We ran RPBE//rev-vdW-DF2 on an adlayer of NH3 on the Al-terminated (110) surface of Al3Ti (1.4 nm² surface supercell) (remark: not checked against measurements) and found that its ΔE_ads per adsorbate (mean, 0.7 nm^-2, negative = exothermic) is -0.51 eV, its ΔE_ads per adsorbate (mean, 2.9 nm^-2, negative = exothermic) is -0.35 eV and its ΔE_ads per adsorbate (mean, 4.3 nm^-2, negative = exothermic) is -0.26 eV. When the dissociation of RuO2H2 into RuO2H and H in the gas phase is calculated with B2GP-PLYP-D3(BJ)//ωB97X-D3(BJ) (remark: not checked against measurements), the BDE(0 K) is 3.01 eV. When the reaction SiHCl3(g) → SiHCl2* + Cl* (dissociative adsorption; SiHCl2 goes to the Ge atom and Cl to the Si atom) at the two atoms of one dimer (bare Si and bare Ge) on otherwise H-covered Si(001)-2×1 (2.36 nm² cell) is calculated with rev-vdW-DF2//r2SCAN+rVV10 (remark: r2SCAN+rVV10 missed its lab check on barriers), the activation energy from the adsorbed state is 0.27 eV, the E_TS relative to separated reactants is -0.12 eV, the reverse activation energy is 1.85 eV and the overall activation energy, largest rise from any state to a later one is 0.27 eV. We ran optB88-vdW//rev-vdW-DF2 on the elementary step NH3* → NH2* + H* on Cl-covered Mo(110) with 5.3 preadsorbed Cl atoms per nm² (1.12 nm² surface supercell) (remark: the same calculation in rev-vdW-DF2 missed its lab check on clean surfaces' barriers; the layer rearranges into a higher form than its reference, and a lower one may exist) and found that its intrinsic activation energy of the surface step, from the adsorbed reactant is 1.05 eV, its reverse activation energy relative to the separately adsorbed products is 1.56 eV and its E_TS(covered) − E_TS(clean), both relative to the gas phase is 0.38 eV.